Simulation summary

- gaseous NbF5(OH2), name: aquapentafluoroniobium: ωB97M-V//ωB97X-D3(BJ) (remark: not checked against measurements) ionization energy (adiabatic, cation rearranged) 11.71 eV, vertical electron affinity (VEA) 0.70 eV, adiabatic electron affinity 1.67 eV, vertical detachment energy (VDE) of the anion 2.64 eV
- gaseous SMe, name: methanethiyl radical: B2GP-PLYP-D3(BJ)//ωB97X-D3(BJ) adiabatic ionization energy 9.13 eV, adiabatic electron affinity 1.72 eV
- gaseous CHF=CF, name: 1,2-difluorovinyl radical: CCSD(T)//ωB97X-D3(BJ) (remark: a ground state's spin is unsure) adiabatic ionization energy 9.82 eV
- gaseous ZrCl2I, name: dichloroiodozirconium: ωB97M-V//ωB97X-D3(BJ) (remark: not checked against measurements) adiabatic ionization energy 7.77 eV
- gaseous Al(iPr)Cl2, name: dichloro(isopropyl)aluminium: r2SCAN-D4//ωB97X-D3(BJ) adiabatic ionization energy 8.69 eV
- gaseous AlMeI2, name: diiodo(methyl)aluminium: r2SCAN-D4//ωB97X-D3(BJ) adiabatic ionization energy 8.95 eV
- gaseous MoF4(SMe), name: tetrafluoro(methanethiolato)molybdenum: ωB97M-V//ωB97X-D3(BJ) (remark: not checked against measurements) adiabatic ionization energy 9.40 eV
- gaseous (CH3)2CHNC(CH3)N: ωB97M-V//ωB97X-D3(BJ) (remark: not checked against measurements) ionization energy (adiabatic, cation rearranged) 5.55 eV
- gaseous Mo(CO)4(PH3), name: tetracarbonyl(phosphine)molybdenum: ωB97M-V//ωB97X-D3(BJ) (remark: not checked against measurements; far from the other functionals) adiabatic ionization energy 7.34 eV
- gaseous TiFCl3, name: trichlorofluorotitanium: r2SCAN-D4//ωB97X-D3(BJ) (remark: not checked against measurements) adiabatic ionization energy 11.25 eV, vertical electron affinity (VEA) 1.63 eV, adiabatic electron affinity 2.24 eV, vertical detachment energy (VDE) of the anion 2.67 eV
- gaseous Co(SiCl3)(CO), name: carbonyl(trichlorosilyl)cobalt: ωB97M-V//ωB97X-D3(BJ) (remark: not checked against measurements) ionization energy (adiabatic, cation rearranged) 7.56 eV, adiabatic electron affinity 2.03 eV, vertical detachment energy (VDE) of the anion 2.39 eV
- gaseous MoCp2Me, name: bis(cyclopentadienyl)(methyl)molybdenum: r2SCAN-D4//ωB97X-D3(BJ) (remark: not checked against measurements; a ground state's spin is unsure) adiabatic ionization energy 5.76 eV
- gaseous PMe(OSiMe3), name: methyl(trimethylsiloxo)phosphorus: ωB97M-V//ωB97X-D3(BJ) (remark: not checked against measurements) adiabatic ionization energy 6.69 eV
- gaseous Si(CH2Ph)(OMe)2, name: (benzyl)dimethoxosilicon: ωB97M-V//ωB97X-D3(BJ) (remark: not checked against measurements) adiabatic ionization energy 5.68 eV
- gaseous GaO2, name: gallium dioxide: r2SCAN-D4//ωB97X-D3(BJ) (remark: not checked against measurements; a ground state's spin is unsure) adiabatic ionization energy 10.55 eV
- gaseous SiH(iBu), name: hydrido(isobutyl)silicon: ωB97M-V//ωB97X-D3(BJ) (remark: not checked against measurements) adiabatic ionization energy 7.80 eV